Computed values

Task: estimate the HISS result for the (110) surface of CoCu3Al (I4mm) (7.5 Å film) (remark: doubtful: the result may owe much to the strain of another method's geometry).
Answer: magnetization M 0.43 μ_B/atom

Q: What does DFT (PBEsol) give for the ordered Ga$_{0.6}$Al$_{0.4}$P$_{0.4}$Sb$_{0.6}$ (010) surface (Cm, no. 8) (d$_{slab}$ = 4.1 Å)?
A: The surface energy is 0.56 J m⁻².